Compound & Case & Method & Remark & Result \\
\hline
CH$_{2}$NH$_{2}$* → CH$_{2}$* + NH$_{2}$* on Cu(111) & - & harmonic transition-state theory on RPBE//rev-vdW-DF2 & - & log10 k$_{fwd}$ (s⁻¹) at 200 °C -1.9; log10 k$_{fwd}$ (s⁻¹) at 300 °C 0.7; log10 k$_{fwd}$ (s⁻¹) at 400 °C 2.5; log10 of the reverse rate constant in s⁻¹ at 300 °C, per site at unit coverages 5.4 \\
carbon-depositing step CCCCC* → CCCC* + C* on silicon-terminated Mo$_{3}$Si(110) & - & harmonic transition-state theory on optB88-vdW//rev-vdW-DF2 & the same calculation in rev-vdW-DF2 missed its lab check on barriers; the barrier may be far too high, as the path may not begin at the reactant's lowest pose & log10 k$_{fwd}$ (s⁻¹) at 200 °C -1.8; log10 k$_{fwd}$ (s⁻¹) at 300 °C 0.8; log10 k$_{fwd}$ (s⁻¹) at 400 °C 2.6; log10 of the reverse rate constant in s⁻¹ at 300 °C, per site at unit coverages 9.1 \\
elementary step hfac* + CH$_{3}$OH* → H(hfac)* + CH$_{3}$O* over Ir(111) & Hhfac: hexafluoroacetylacetone (enol), hfac: hexafluoroacetylacetonate & harmonic transition-state theory on r²SCAN+rVV10//rev-vdW-DF2 & the same calculation in rev-vdW-DF2 missed its lab check on barriers; a lower minimum lies just before the saddle & common logarithm of the rate constant of the forward reaction in s⁻¹ per site, at 200 °C and unit coverages 11.0; common logarithm of the rate constant of the forward reaction in s⁻¹ per site, at 300 °C and unit coverages 11.3; common logarithm of the rate constant of the forward reaction in s⁻¹ per site, at 400 °C and unit coverages 11.5 \\
the reaction HF* + O* → OH* + F* on Mo(110) precovered with 6.2 O per nm² & 1.12 nm² cell & harmonic transition-state theory on rev-vdW-DF2 & this method missed its lab check on clean surfaces' barriers & common logarithm of the rate constant of the forward reaction in s⁻¹ per site, at 200 °C and unit coverages 12.7; common logarithm of the rate constant of the forward reaction in s⁻¹ per site, at 300 °C and unit coverages 12.8; common logarithm of the rate constant of the forward reaction in s⁻¹ per site, at 400 °C and unit coverages 12.8; log10 of the reverse rate constant in s⁻¹ at 300 °C, per site at unit coverages 7.5 \\